Q: What does r²SCAN+rVV10 with HSE06 band edges give for Ibam Ti6Ge5(011) on R-3m KTbS2(10-14) (remark: this method failed a lab check: a barrier's change between two metals on one substrate; 4f levels left out)?
A: The n-SBH is 0.50 eV and the p-SBH is 2.64 eV.

Q: What does r²SCAN+rVV10 with HSE06 band edges give for Cu<sub>3</sub>Au(111) in contact with In<sub>2</sub>O<sub>3</sub>(11−20) (corundum structure)?
A: The n-SBH is -0.34 eV.